First-principles data

r²SCAN gives Ag substituting for Mg (next to 4 Mg and 12 Zn) in Mg3IrZn8 [P3m1] (1 in 9) a substitution energy of -0.01 eV.
SevenNet-l3i5 (machine-learned potential) predicts that Ga substituting for Au in ZrAuGe2 [C2/m] (1 in 8) has a substitution energy of -0.10 eV.
HSE06 gives P_{N} (site 3 of 3) in monoclinic Ga2NAs [Pm] (1/6 substitution) (remark: doubtful: it includes the strain energy of another functional's geometry) a substitution energy of -1.09 eV.
HSE06 gives Cu substituting for Ir (next to 4 Ir and 8 Ta) in Ta3WIr4 [Pmmm] (1 in 16) a substitution energy of 1.71 eV.
r2SCAN+SOC gives Ti_{Ta} in tetragonal Mo3Ta [P4/nmm] (1/8 substitution) a substitution energy of -0.06 eV.
HSE06 gives Ge substituting for As (site 1 of 2) in RuAsSe [P21] (1 in 12) (remark: doubtful: it includes the strain energy of another functional's geometry) a substitution energy of 1.25 eV.
vdW-DF predicts that Ir substituting for Rh in CaYRh4Ge4 [Cmmm] (1 in 12) (remark: doubtful: it includes the strain energy of another functional's geometry) has a substitution energy of 0.27 eV.
BEEF-vdW gives In_{Nb} in tetragonal NbSr2O4 [I4/mmm] (1/5 substitution) (remark: doubtful: it includes the strain energy of another functional's geometry) a substitution energy of 2.09 eV.
r2SCAN+rVV10 gives I substituting for S (site 2 of 2) in BaLaMn2S5 [P4/mmm] (1 in 20) (remark: not the ground state; doubtful: it includes the strain energy of another functional's geometry) a substitution energy of 0.80 eV.
HSE06 predicts that P_{C} (next to 3 Hf and 3 Ti) in trigonal Hf2TiC2N [P3m1] (1/8 substitution) has a substitution energy of 1.03 eV.
r²SCAN gives Bi_{Cd} in tetragonal AlCd2AgO4 [I-42m] (1/8 substitution) a substitution energy of 0.99 eV.
PET-OMat-S (machine-learned potential) predicts that In substituting for Sc (site 1 of 2) in Sc6SnSe5 [C2/m] (1 in 24) has a substitution energy of 2.49 eV.
r2SCAN+SOC predicts that Na_{Zr} (12-fold site) in tetragonal Rh4TiZr3 [P4/mmm] (1/12 substitution) (remark: doubtful: it includes the strain energy of another functional's geometry) has a substitution energy of 1.28 eV.
PBEsol predicts that Re_{Cu} in T′-CuLa2O4 (1/5 substitution) has a substitution energy of -0.36 eV.
HSE06 predicts that Ni_{Cu} (site 2 of 4) in hexagonal Sn3Cu10 [P6_3/m] (1/20 substitution) (remark: doubtful) has a substitution energy of -0.03 eV.
PBEsol gives Cr_{Mn} in tetragonal Fe3MnN4 [I-42m] (1/4 substitution) a substitution energy of -0.09 eV.
PBEsol predicts that Pb_{In} (site 3 of 3) in orthorhombic AlGa3In4N8 [Cmm2] (1/8 substitution) has a substitution energy of 2.09 eV.
PBEsol predicts that Pb_{Li} (site 1 of 3) in monoclinic PtLi2O3 [C2/m] (1/12 substitution) has a substitution energy of 4.48 eV.
HSE06 gives Br_{I} (site 2 of 2) in a sheet of Bi2SSeI2 (1/12 substitution) a substitution energy of -0.32 eV.
optB86b-vdW predicts that Pb_{In} (site 1 of 5) in triclinic Ga3In5P8 [P1] (1/10 substitution) (remark: doubtful: it includes the strain energy of another functional's geometry) has a substitution energy of 1.58 eV.
PBEsol predicts that In_{La} (site 1 of 4) in H-type La2Si2O7 [P-1] (1/8 substitution) has a substitution energy of 6.46 eV.
AM05 predicts that Fe_{B} (6-fold site) in orthorhombic MgB4 [Pnma] (1/32 substitution) (remark: doubtful: it includes the strain energy of another functional's geometry) has a substitution energy of 2.60 eV.
r²SCAN gives Mg_{Mn} in tetragonal Ir3Mn [I4/mmm] (1/8 substitution) a substitution energy of 0.30 eV.
PBEsol predicts that Gd_{Ba} in Ruddlesden-Popper ZrBa2O4 [I4/mmm] (1/10 substitution) has a substitution energy of 0.61 eV.